Simulation summary

self-trapped holes (a peroxide at charge +2) in amorphous In-Ga-Zn oxide (In:Ga:Zn = 4:2:3), charge +2, as a peroxide ion, with O bonded to Zn at 2.01 Å, In at 2.18 Å, and O bonded to Ga at 1.97 Å, In at 2.22 Å | DFT (r2SCAN) (remark: a learned potential made the glass) | O-O bond length: 1.485 Å | highest harmonic wavenumber of the defect's atoms, with the host held: 858 cm-1 | mean Bader charge of that O: -0.69 e
intact O2 molecule in the interstitial space of amorphous In–Ga–Zn oxide (In/Ga/Zn = 3/1/2), charge 0, as a triplet O2 molecule, with O bonded to In at 2.64 Å, and O bonded to In at 2.53 Å, In at 2.59 Å | DFT (r2SCAN) (remark: a learned potential made the glass) | O-O bond length: 1.226 Å | highest harmonic wavenumber of the defect's atoms, with the host held: 1422 cm-1 | mean Bader charge of that O: -0.15 e
an interstitial O2 molecule in amorphous In-Ga oxide (In:Ga = 1:1), charge -1, as a superoxide ion, with O bonded to In at 2.23 Å, and O bonded to In at 2.33 Å, In at 2.35 Å | DFT (r2SCAN) (remark: a learned potential made the glass) | O-O bond length: 1.327 Å | highest harmonic wavenumber of the defect's atoms, with the host held: 1141 cm-1 | mean Bader charge of that O: -0.43 e
interstitial O in amorphous In-Ga oxide (In:Ga = 3:1), charge 0, as a peroxide ion, with O bonded to In at 2.20 Å, In at 2.24 Å, and O bonded to Ga at 1.89 Å, In at 2.14 Å | DFT (r2SCAN) (remark: a learned potential made the glass) | O-O bond length: 1.457 Å | highest harmonic wavenumber of the defect's atoms, with the host held: 940 cm-1 | mean Bader charge of that O: -0.70 e